{"compound": "AgMgIrF6", "space_group": "P-31c", "method": "r2SCAN", "electron mass (in the ab plane) [m_e]": 0.63, "electron mass (along c) [m_e]": 0.61}